## GaAuLa [I41md, #109]
r2SCAN results
formation energy: -0.8 eV/atom